Computed values

Within rVV10, Fe₂I₅Br in #8 (on the lattice of Ir2I5Br) is found to have a density of states within about 0.2 eV of the Fermi energy of 0.971 states/eV per atom, a spin polarization around the Fermi energy of 19.97 % and a highest spin magnetic moment among all atomic sites of 3.340 Bohr magnetons.
C₁₈H₄Cl₄As₄S₄ in #2 (+1.5% uniaxial strain along [001]) was studied in r²SCAN+D3(BJ), where its first-shell C bond distance (max.) equals 1.397 angstrom and its average Poisson strain equals -0.572 %.
Experiment gives HgWO4 (C2/c) a formation enthalpy of -937 kJ/mol (298 K). HgWO4 in Cmcm was studied in HSE06, where its heat of formation equals -1.46 eV atom⁻¹.
Fe₃Co₄Pd intermetallic in #6 was studied in PET-OMat-S (machine-learned potential) (remark: without LO-TO splitting), where its ω_max(Γ) equals 297 cm-1.
Within HSE06, cadmium hafnium oxide (CdHfO₃) in #140 is found to have a calculated minimum direct energy gap of 2.633 eV.
Sc₂IrNi₂Pt intermetallic in #2 was studied in r2SCAN, where its calculated density equals 10.89 g/cm^3 and its average nearest-neighbor distance equals 2.601 angstrom.
V₂SiAs₂S₂ in #187 was studied in r2SCAN, where its calculated density equals 4.612 g/cm^3, its average nearest-neighbor distance equals 2.390 angstrom, its unit cell dimension a equals 3.668 angstrom, its cell length c equals 10.63 angstrom and its average first-shell bond length around the As site equals 2.446 angstrom.
GaAl₃AsSb₃ in #156 (+2% biaxial strain in the (10-10) plane) was studied in PBEsol, where its mean atomic volume equals 28.4 Å3/atom.